{"formula": "Al2 Ga1 O6 Sc1", "sg": "P-3m1", "xc": "LAK", "heat of formation [eV atom⁻¹]": -3.16}
{"formula": "Cd1 Co1 Rh1 Ti1", "sg": "F-43m", "xc": "DFT (r2SCAN)", "heat of formation [eV atom⁻¹]": -0.27}
{"formula": "Hf1 Mo3 S6 Te2", "sg": "P3m1", "xc": "r²SCAN+D3(BJ)", "heat of formation [eV atom⁻¹]": -0.95}
{"formula": "In2 Ir2 Nb3 Pd1 Zn1", "sg": "Amm2", "xc": "DFT-PBEsol", "heat of formation [eV atom⁻¹]": -0.36}
{"formula": "Al1 Au2 Sn1 Y1", "sg": "P4/nmm", "xc": "LAK", "heat of formation [eV atom⁻¹]": -0.53}
{"formula": "Br6 Pb2 Sr1", "sg": "R-3m", "xc": "rVV10", "heat of formation [eV atom⁻¹]": -1.58}
{"formula": "zirconium diselenide", "sg": "R-3m", "xc": "RPA@r²SCAN", "heat of formation [eV atom⁻¹]": -1.49}
{"formula": "Hf4CoSe8", "sg": "C2/m", "xc": "PET-OMat-S (machine-learned potential)", "heat of formation [eV atom⁻¹]": -1.16}
{"formula": "S4 Sn3 Zn1", "sg": "Pm-3m", "xc": "DFT (LDA)", "heat of formation [eV atom⁻¹]": -0.43}
{"formula": "Cd1 S1 Se4 Zn4", "sg": "I-4m2", "xc": "PET-OMat-S (machine-learned potential)", "heat of formation [eV atom⁻¹]": -0.70}
{"formula": "Cd2 Pb3 S3 Te2", "sg": "R3m", "xc": "PET-MAD-S 1.6 (machine-learned potential)", "heat of formation [eV atom⁻¹]": -0.58}
{"formula": "Al4 As1 Au3 Ba1 Sr1", "sg": "Pmm2", "xc": "DFT (r2SCAN)", "heat of formation [eV atom⁻¹]": -0.66}